First-principles data

We ran PBE+D3(BJ) on ordered LiGaS0.75Se1.25 (P3m1, trigonal) (lattice parameters set to In4Ga4S3Se5 values) and found that its electronic density of states near the Fermi level (within about 0.4 eV) is 0.299 states/eV per atom.